Calculated properties

Formula; Case; Theory; Remark; Result
low-density a-InGaZnO4 (ρ = 4.75 g/cm³); "Zn atom (bonded to 3 O and 1 H; to 4 O without the defect; 2.14 Å from the defect) at an O vacancy holding one H (charge +1; as H on metal; the missing O was bonded to 1 Ga and 3 Zn; nearest metals Ga at 1.7 Å, Zn at 2.0 Å, Zn at 2.3 Å, Zn at 2.6 Å and Ga at 3.8 Å)"; HSE06 on r2SCAN geometries; "such values missed their lab check; a learned potential made the glass"; quadrupole coupling C_Q of ⁶⁷Zn 44.4 MHz
amorphous 1:3:2 indium-gallium-zinc oxide; Zn atom (bonded to 4 O at 1.94 to 2.07 Å), pristine structure from quench run 1; r2SCAN with semicore states; "such values missed their lab check; a learned potential made the glass"; quadrupole coupling C_Q of ⁶⁷Zn 24.0 MHz
amorphous In-Ga-Zn oxide (In:Ga:Zn = 1:1:2); "Zn atom (bonded to 4 O; 3.58 Å from the defect) at an O vacancy (charge +2; the missing O was bonded to 1 In and 3 Zn; nearest metals Zn at 2.0 Å, Zn at 2.0 Å, Zn at 2.3 Å, In at 2.4 Å and In at 3.3 Å)"; r2SCAN; "such values missed their lab check; a learned potential made the glass; includes a lasting rearrangement of the glass"; "quadrupole coupling C_Q of ⁶⁷Zn -31.6 MHz; field-gradient asymmetry η 0.43"
amorphous 1:1:4 indium-gallium-zinc oxide; Zn atom (bonded to 4 O at 1.89 to 2.02 Å), pristine structure from quench run 1; r2SCAN; "such values missed their lab check; a learned potential made the glass"; "quadrupole coupling C_Q of ⁶⁷Zn -17.4 MHz; field-gradient asymmetry η 0.71"
amorphous 1:3:6 indium-gallium-zinc oxide; "Zn atom (bonded to 4 O; 2.95 Å from the defect) at an O vacancy holding one H (charge -1; as H on metal; the missing O was bonded to 1 In and 2 Zn; nearest metals Zn at 1.8 Å, In at 2.1 Å, Zn at 2.8 Å, Zn at 2.8 Å and Zn at 3.0 Å)"; HSE06 on r2SCAN geometries; "such values missed their lab check; a learned potential made the glass; it may ionize in a larger cell; metals trap two of the electrons, and in HSE06 such forms are almost never as stable as charge +1"; quadrupole coupling C_Q of ⁶⁷Zn -19.7 MHz